Calculated properties

Within MACE-MPA-0 (machine-learned potential), PtZn3 (Pmmn) is found to have a bulk modulus of 124 GPa.
Within PET-OMat-S (machine-learned potential), NiRhSb2Ti2 (R3m) is found to have a bulk modulus of 127 GPa.
Within PET-OMAD-S (machine-learned potential), AgGeP3Si (P1) is found to have a bulk modulus of 85 GPa.
Within DFT-PBEsol, Pb2SSe4Sn4Te (Cmmm) is found to have a bulk modulus of 53 GPa.
Within PET-OMat-S (machine-learned potential), Ge2IrTi2 (P4/mnc) is found to have a bulk modulus of 147 GPa.
F5KMnRb (Pmmm) was studied in DFT-PBEsol, where its bulk modulus equals 22 GPa.
Co3Ni5Ti (Imm2) was studied in SevenNet-0 (machine-learned potential), where its bulk modulus equals 177 GPa.
Within MACE-MPA-0 (machine-learned potential), Sc2TeS (P63/mmc) is found to have a bulk modulus of 76 GPa.
Within DFT-PBEsol, Ge2Mn6P (P-62m) (remark: doubtful: it relaxed to a cell whose proportions differ from the given one's by over 8%) is found to have a bulk modulus of 194 GPa.
Within PET-OMat-S (machine-learned potential), Nb5Pd2 (I4/mmm) is found to have a bulk modulus of 173 GPa.
Within DFT-r2SCAN, OS5W2 (C2/m) is found to have a bulk modulus of 28 GPa.
Within DFT-r2SCAN, Ge4Ta2TiZr3 (Amm2) is found to have a bulk modulus of 157 GPa.
Within PET-MAD-S 1.6 (machine-learned potential), GaSc3Zn2 (P-3m1) is found to have a bulk modulus of 74 GPa.
Within EAM (force field), AgCuPt8 (P4/m) is found to have a bulk modulus of 271 GPa.
Within DFT-PBEsol, Co5Ga6Ni (Cmmm) is found to have a bulk modulus of 193 GPa.
Within DFT-PBEsol, Ga2MgPtSr (Imm2) is found to have a bulk modulus of 65 GPa.
Within PET-OMat-S (machine-learned potential), Cu2MgSe3SiTe (Cm) is found to have a bulk modulus of 56 GPa.
HfNi2Ru4Sc5 (I4/mmm) was studied in DFT-r2SCAN, where its bulk modulus equals 147 GPa.
C4Hf2NbTi (R3m) was studied in DFT-PBEsol, where its bulk modulus equals 269 GPa.
Within MACE-MPA-0 (machine-learned potential), L12 Ni3Si is found to have a bulk modulus of 210 GPa.
Co8Sc4Ti3Zr (Pm-3m) was studied in DFT-r2SCAN (remark: doubtful), where its bulk modulus equals 125 GPa.
ScIn4N5 (I4/m) was studied in DFT-PBEsol, where its bulk modulus equals 185 GPa.
Within SevenNet-0 (machine-learned potential), Ga2BN2As (Imm2) is found to have a bulk modulus of 104 GPa.
Within DFT-r2SCAN, Mn2Fe5Co (P3m1) is found to have a bulk modulus of 317 GPa.
Mo2Zn (P-3m1) was studied in DFT-PBEsol, where its bulk modulus equals 219 GPa.
Within MACE-MPA-0 (machine-learned potential), Rb2Se4SrZn2 (C2/m) is found to have a bulk modulus of 21 GPa.
Au6NiPd (I4/mmm) was studied in DFT-PBEsol, where its bulk modulus equals 183 GPa.
Within DFT-PBEsol, CdInPSe (R3m) is found to have a bulk modulus of 59 GPa.
Within DFT-r2SCAN, Zr3PdHg4 (I4/mmm) is found to have a bulk modulus of 111 GPa.
Within DFT-PBEsol, W4Mo3 (R3m) is found to have a bulk modulus of 306 GPa.
Within DFT-HSE06, OSSi (I212121) is found to have a bulk modulus of 32 GPa.
Within PET-OMat-S+D3(BJ) (machine-learned potential), Cd3Hg2S2Se4Zn (P1) is found to have a bulk modulus of 53 GPa.